Computed values

* low-density a-InGaZnO4 model with ρ = 5.24 g·cm⁻³, O atom (of a hydroxyl; neighbours In at 2.11 Å (which has 5 O), Zn at 2.17 Å (4 O), Zn at 2.19 Å (4 O); H at 0.973 Å; 0.97 Å from the defect) at interstitial H (charge +1; as a hydroxyl; nearest metals In at 2.6 Å, Zn at 2.7 Å, Zn at 2.7 Å, Zn at 2.7 Å and Ga at 3.3 Å): r²SCAN with half a core hole (remark: such values missed their lab check; a learned potential made the glass) O K-edge XAS onset shift vs. the same atom in the defect-free structure 2.04 eV, shift in the center of gravity of the O K-edge absorption relative to the same atom without the defect 1.35 eV